1. LiLaS2 [R-3m]: PBE0-1/3 theoretical energy gap 4.26 eV
2. Ta₂Au₃ [Fmmm]: HSE06 theoretical energy gap 0.00 eV
3. AuCd-type MoIr, under biaxial strain of -2% in the (001) plane: HSEsol+SOC theoretical energy gap 0.00 eV; vs measured: unstrained MoIr (Pmma): band gap 0 eV (a metal, no gap)
4. FeCo2Al4 [I4/mmm]: BEEF-vdW theoretical energy gap 0.00 eV
5. Ba3Ti2S7 [I4/mmm]: optPBE-vdW theoretical energy gap 0.00 eV
6. beta-gallium nitride: MGGAC theoretical energy gap 2.46 eV; vs measured: band gap 3.3 eV (zincblende, 0 K)
7. ScCd₃AlO₆ [R3m], at 8 GPa: r2SCANh theoretical energy gap 1.83 eV
8. HfZr₄Cu [P4/mmm]: HSE06 theoretical energy gap 0.00 eV
9. Al₅PAs₄ [I4̄m2]: evGW0@PBEsol theoretical energy gap 1.88 eV
10. B₅N₄Sb [Imm2]: N12 theoretical energy gap 0.00 eV
11. Ba₂LiAuO₄ [P4/mmm]: HSE06 theoretical energy gap 2.49 eV
12. SrCdSi [P6₃/mmc], lattice parameters set to SrAgSi values: SCAN theoretical energy gap 0.00 eV